1. gas-phase oxidative-addition pathway from Mo(CH2CHCHCH2)2 + CH4 to MoH(CH2CHCHCH2)2(CH3): ωB97M-V//ωB97X-D3(BJ) Eckart tunneling correction factor for the highest transition state on the singlet pathway at 100 °C 1.5, Eckart tunneling correction factor for the highest transition state on the singlet pathway at 200 °C 1.3, Eckart tunneling correction factor for the highest transition state on the singlet pathway at 300 °C 1.2, Eckart tunneling correction factor for the highest transition state on the singlet pathway at 400 °C 1.1
2. an extra C atom in amorphous Ru72B28, in one cell, at the most stable site, with nearby atoms Ru 2.01, Ru 2.02, Ru 2.04, Ru 2.08, Ru 2.09, Ru 2.28 Å away, without zero-point energy: r2SCAN (remark: not checked against measurements; a learned potential made the glass) heat of solution per atom at the most favorable site, relative to diamond 0.29 eV
3. Ni in place of one Mo atom 1.2 Å below the Si-terminated hexagonal MoSi2(10-11) surface: BEEF-vdW on rescaled rev-vdW-DF2 geometries (remark: the same calculation in rev-vdW-DF2 missed its lab check on pure metals) substitutional formation energy referenced to ferromagnetic solid Ni and to solid Mo 0.87 eV, E_seg (vs. equivalent site 4.6 Å deep, negative when this site is preferred) -0.80 eV
4. Mo3Al [Pm-3n, #223], W substituting for Mo (W_Mo), element-rich limits at μi = μi(pure element) or where a vacancy formation energy reaches zero, other compounds neglected: r2SCAN (remark: not checked against measurements) heat of solution of bulk tungsten at the Mo-rich limit 0.23 eV, heat of solution of bulk tungsten at the Al-rich limit -0.11 eV
5. wurtzite AlN, complex of Ge substituting for Al and an interstitial H atom (Ge_Al–H_i), charge -1, spin 1/2, about Cs symmetry, nucleus: Al with 4 N at 1.87 to 1.90 Å, 6.23 Å from the atom with the most spin, mean of 2 alike: DD-PBE0 on HSE06 geometries (remark: this charge is never the stable one; rough, as it's sensitive to the k-mesh; the isotropic part lacks core polarization) isotropic hyperfine parameter a for ²⁷Al 7.43 MHz, ²⁷Al anisotropic hyperfine constant b (A∥ = a + 2b) 0.14 MHz
6. Cu2O [Pn-3m], Na on Cu's site next to interstitial H, charge +1, atom: Na with 4 O at 2.16 to 2.33 Å, 1 H at 2.21 Å and 2 Cu at 2.59 to 2.76 Å, part of the defect: HSE06 ΔSCF on r2SCAN geometries (remark: such values missed their lab check, which had only other elements) Na 1s BE shift referenced to the sodium-on-copper defect with charge 0 0.66 eV
7. a free-standing (001) film of 6 cation layers cut from monoclinic (P21/c) HfO2, 2×1 cell, bare, doped with 1 Al for Hf and 1 F for O per 53 Å² cell, dopants in the outermost cation layer: PBEsol on r2SCAN+rVV10 geometries (remark: not checked against measurements; includes a lasting rearrangement of the host) Al solution energy with corundum Al2O3 and HF as sources and monoclinic HfO2 and H2O as sinks -1.610 eV per Al, change in vacuum-level discontinuity on dopant incorporation (surface near the dopants minus remote surface) 0.54 eV
8. first intermediate in the aqueous cleavage of the Ge-O bond of Ge(OH)F2-OSiH3 (a cluster model of SiGe's oxide) by acid hydrolysis with H3O⁺, 3 further explicit waters, etchant at 1 mol/L, associative path; at this point: adduct: ωB97M-V/SMD//B3LYP-D4 Wiberg bond index of the Ge–O bond to the leaving group 0.74, central Ge atomic charge (IAO) 1.86 e, partial charge on the leaving oxygen from intrinsic atomic orbital analysis -0.98 e